We ran r2SCAN on intermetallic La3Ag11 (Immm, #71) and found that its elastic constant C44 is 21.0 GPa, its elastic constant C55 is 21.2 GPa and its elastic constant C66 is 19.7 GPa.
When CaP3 (calcium phosphide) (C2/m, #12) is calculated with r2SCAN, the elastic constant C44 is 33.4 GPa, the elastic constant C55 is 29.6 GPa, the elastic constant C66 is 19.6 GPa, the elastic constant C15 is 10.1 GPa, the elastic constant C25 is 10.2 GPa and the elastic constant C35 is -0.2 GPa.
When intermetallic Zr6Co5Ru (Cmmm, #65) is calculated with r2SCAN, the elastic constant C44 is 64.9 GPa, the elastic constant C55 is 64.9 GPa and the elastic constant C66 is 73.8 GPa.
When intermetallic La3AuAl3Sn2 (P-62m, #189) is calculated with r2SCAN, the elastic constant C11 is 76.2 GPa, the elastic constant C12 is 60.3 GPa, the elastic constant C13 is 49.9 GPa, the elastic constant C33 is 130 GPa and the elastic constant C44 is 58.6 GPa.
When NiCoGeO4 (Imma, #74) is calculated with r2SCAN+U, the elastic constant C44 is 92.6 GPa, the elastic constant C55 is 90.5 GPa and the elastic constant C66 is 75.5 GPa.
When I-Cu2MoS4 is calculated with r2SCAN+rVV10, the elastic constant C11 is 126 GPa, the elastic constant C12 is 14.8 GPa, the elastic constant C13 is 12.7 GPa, the elastic constant C33 is 28.8 GPa, the elastic constant C44 is 12.8 GPa and the elastic constant C66 is 24.3 GPa.
When Pt2PdGe (platinum palladium germanide) (C2/m, #12) is calculated with r2SCAN, the elastic constant C11 is 239 GPa, the elastic constant C12 is 145 GPa, the elastic constant C13 is 178 GPa, the elastic constant C22 is 217 GPa, the elastic constant C23 is 180 GPa and the elastic constant C33 is 271 GPa.
When intermetallic SrLaPd2 (P2_1/m, #11) is calculated with r2SCAN, the elastic constant C46 is 2.4 GPa.
We ran r2SCAN on intermetallic CaMgZnIn (F-43m, #216) and found that its elastic constant C11 is 61.9 GPa, its elastic constant C12 is 35.8 GPa and its elastic constant C44 is 37.7 GPa.
When PrTmS3 (praseodymium thulium sulfide) (P2_1/m, #11) is calculated with r2SCAN, the elastic constant C11 is 133 GPa, the elastic constant C12 is 51.9 GPa, the elastic constant C13 is 55.8 GPa, the elastic constant C22 is 157 GPa, the elastic constant C23 is 55.2 GPa and the elastic constant C33 is 133 GPa.
When NH4La(C2O4)(SO4)·H2O (P2_1/c, #14) is calculated with r2SCAN+rVV10, the elastic constant C11 is 96.5 GPa, the elastic constant C12 is 42.5 GPa, the elastic constant C13 is 36.8 GPa, the elastic constant C22 is 48.5 GPa, the elastic constant C23 is 36.0 GPa and the elastic constant C33 is 48.9 GPa.
We ran r2SCAN on MnPtSb (F-43m) and found that its elastic constant C11 is 152 GPa, its elastic constant C12 is 101 GPa and its elastic constant C44 is 44.1 GPa.
When trigonal SrGe2 is calculated with r2SCAN, the elastic constant C11 is 105 GPa, the elastic constant C12 is 33.6 GPa, the elastic constant C13 is 30.3 GPa, the elastic constant C33 is 76.4 GPa, the elastic constant C44 is 41.6 GPa and the elastic constant C14 is -17.5 GPa.
We ran r2SCAN on intermetallic NbRh2Zn (Pmmn, #59) and found that its elastic constant C44 is 56.5 GPa, its elastic constant C55 is -0.9 GPa and its elastic constant C66 is 66.3 GPa.
We ran r2SCAN+U on MnCrO3 (manganese chromium oxide) (P-1, #2) and found that its elastic constant C44 is 99.3 GPa, its elastic constant C55 is 121 GPa, its elastic constant C66 is 94.5 GPa, its elastic constant C14 is 12.6 GPa, its elastic constant C15 is -0.7 GPa and its elastic constant C16 is 21.0 GPa.
When AuCu3-type LaPd3 is calculated with r2SCAN, the elastic constant C11 is 176 GPa, the elastic constant C12 is 90.4 GPa and the elastic constant C44 is 49.9 GPa.
We ran r2SCAN+rVV10 on Tb3SiBr3 (I4_132, #214) and found that its elastic constant C11 is 112 GPa, its elastic constant C12 is 10.3 GPa and its elastic constant C44 is 18.9 GPa.
We ran r2SCAN on Ca2Mn2P2N (C2/m, #12) and found that its elastic constant C44 is 47.2 GPa, its elastic constant C55 is 51.3 GPa, its elastic constant C66 is 39.7 GPa, its elastic constant C15 is -5.6 GPa, its elastic constant C25 is 15.0 GPa and its elastic constant C35 is -11.0 GPa.
We ran r2SCAN+rVV10 on C8H10BLiO10 (P-1, #2) and found that its elastic constant C44 is 4.4 GPa, its elastic constant C55 is 3.4 GPa, its elastic constant C66 is 8.7 GPa, its elastic constant C14 is 0.2 GPa, its elastic constant C15 is 1.6 GPa and its elastic constant C16 is -3.6 GPa.
We ran r2SCAN+rVV10 on BaHgS2 (barium mercury sulfide) (Pmc2_1, #26) and found that its elastic constant C44 is 26.5 GPa, its elastic constant C55 is 16.1 GPa and its elastic constant C66 is 19.0 GPa.
We ran r2SCAN on SrGe(BO3)2 (R-3) and found that its elastic constant C11 is 313 GPa, its elastic constant C12 is 89.1 GPa, its elastic constant C13 is 84.3 GPa, its elastic constant C33 is 140 GPa, its elastic constant C44 is 44.5 GPa and its elastic constant C14 is 17.1 GPa.
When Ag6Si2O7 (C2/m, #12) is calculated with r2SCAN (remark: elastically unstable), the elastic constant C46 is -4.2 GPa.
When fcc Li is calculated with r2SCAN, the elastic constant C11 is 15.4 GPa, the elastic constant C12 is 11.8 GPa and the elastic constant C44 is 8.8 GPa.
We ran r2SCAN+rVV10 on TiNbSe4 (titanium niobium selenide) (C2/m, #12) and found that its elastic constant C46 is -17.6 GPa.